At the spin-polarised G0W0 from r2SCAN level, ilmenite NiTiO₃ (start: r²SCAN) shows an energy separation from the CBM up to the lowest empty d state in one-shot GW on r2SCAN of 0.00 eV.
According to spin-polarised G0W0 from r2SCAN, MgMnO3 (space group R-3) (start: r²SCAN) has an energy separation from the CBM up to the lowest empty d state in one-shot GW on r2SCAN of 0.00 eV.